First-principles data

With r²SCAN, we obtain for strontium germanate(110) surface in Pm3̄m a surface energy of 1.31 J m-2.
With r²SCAN, we obtain for HfFe6Ge6-type GdMn₆Ge₆(0001) surface a surface energy of 1.55 J m-2.
With r²SCAN, we obtain for ScRh₆P₄(101̄1) surface in P6̄ a surface energy of 1.56 J m-2.
Calculations on titanium aluminum carbide 312 MAX phase(101̄0) surface with r²SCAN yield a surface energy of 2.15 J m-2.
With r²SCAN, we obtain for Sr₅Rh₆O₁₈(111) surface in Im3̄ (remark: perhaps lowered by a distortion) a surface energy of 0.97 J m-2.
Calculations on FeIr₂(013) surface in Immm with r²SCAN yield a surface energy of 2.19 J m-2.
With r2SCAN+rVV10, we obtain for Ga₇AlAs₈(110) surface in F4̄3m a surface energy of 0.88 J m-2.
With r²SCAN, we obtain for HfCoAl₂(112) surface in Cmcm (spin-paired calculation) a surface energy of 2.08 J m-2.
With r²SCAN, we obtain for Ba₆ThO₈(111) surface in Fm3̄m a surface energy of 0.68 J m-2.
Calculations on lithium gadolinium molybdate(010) surface in P2/c with r2SCAN+U yield a surface energy of 0.39 J m-2.
With r²SCAN, we obtain for the (021) surface of Sc2Cu3Al5 in Cmc21 a surface energy of 1.62 J m-2.
With r²SCAN, we obtain for lanthanum aluminum germanide(110) surface in I4₁md a surface energy of 1.01 J m-2.
Calculations on the (11-3) surface of La2ZnTiO6 in P21/c with PBEsol yield a surface energy of 1.04 J m-2.
Calculations on Ti₃CN₂(105) surface in Immm with r²SCAN yield a surface energy of 1.91 J m-2.
Calculations on Sc₃ZrN₃(102) surface in C2/m with r²SCAN yield a surface energy of 1.52 J m-2.
Calculations on D03 TaW₃(110) surface with r²SCAN yield a surface energy of 3.38 J m-2.
Calculations on the (112) surface of SbTe3 in P4/mmm with r2SCAN+rVV10 yield a surface energy of 0.36 J m-2.
Calculations on KYTe₂(101̄4) surface in R3̄m with r2SCAN+rVV10 yield a surface energy of 0.41 J m-2.
With r²SCAN, we obtain for InGaAl₂O₆(100) surface in C2/c a surface energy of 0.62 J m-2.
With r²SCAN, we obtain for rubidium pentafluoroaluminate(100) surface in P4/mmm (remark: may be polar) a surface energy of 1.25 J m-2.
Calculations on the (331) surface of Pd2HfIn in Fm-3m with LDA yield a surface energy of 1.78 J m-2.
Calculations on Sc₂CI₂(0001) surface in R3̄m with r2SCAN+rVV10 yield a surface energy of 0.15 J m-2.
Calculations on the (110) surface of Ga4GeSb2Te in I-42m with r2SCAN+rVV10 yield a surface energy of 0.70 J m-2.
With r2SCAN+rVV10, we obtain for Sr₃AlAs₃(001) surface in Cmce a surface energy of 0.56 J m-2.